Simulation summary

formula; symmetry; theory; remark; K0 [GPa]
CaMgNbN3; C2; SevenNet-0 (machine-learned potential); doubtful: the cell is unstable against strain in DFT; 130